Calculated properties

## single N-for-O substitution in an amorphous InGaZnO4 model obtained by cooling at 3 K ps⁻¹, first shell of the O site before the defect is introduced: Ga at 1.85 Å, Zn at 2.03, 2.07 and 2.09 Å
DD-PBE0 results
remark: a learned potential made the glass; not checked against measurements, and a related check on crystals missed; a single hole may be bound too weakly; one site in one model; includes a lasting rearrangement of the glass
effective correlation energy U: -0.38 eV

## near-interface C dangling bond backed by three Si, SiO2 on the polar faces of 4H-SiC, model 4, C-face (000-1) 4H-SiC under study at interface 2 with SiO2, defect depth 1.0 Å in the 4H-SiC
HISS results
remark: one site in one model; the same calculation in HSE06 failed its lab check
effective correlation energy U (charge 0): 2.27 eV